Within r2SCAN+rVV10, the reaction NH3(g) → NH2* + H* (dissociative adsorption) at two neighbouring atoms of a step's edge (bare C and bare C) on otherwise hydrogen-terminated 4H-SiC(0001) surface with steps one bilayer high (2.62 nm² cell) is found to have a length of the new N-C bond in the product of 1.50 Å and a length of the new H-C bond in the product of 1.10 Å. The etch step (*N)SiF3 + CHF3(g) → *N(CHF2) + SiF4(g) (CHF3 breaking the last Si-N back bond; once the site has reacted with 2 HF) on F/NH-terminated β-Si3N4(0001) (6.0 F/nm², 6.0 NH/nm²) (1.50 nm² cell) was studied in r2SCAN+rVV10, where its length of the new N-C bond in the product equals 1.42 Å.